Simulation summary

Formula & Case & Theory & Remark & Transition level above valence band of SnO (+2/+1) [eV] \\
\hline
an O vacancy near the interface of amorphous Al2O3 on SnO(001) & 3.8 Å into the amorphous Al2O3 from interface 2, at a site bonded to 3 Al & TASK & one site in one model; one charge is only metastable; a nearby site is lower; a lower state of another sort isn't counted; not converged with the cell's size; a lower structure may be missing; the same calculation in HSE06 missed its lab check & -1.27 \\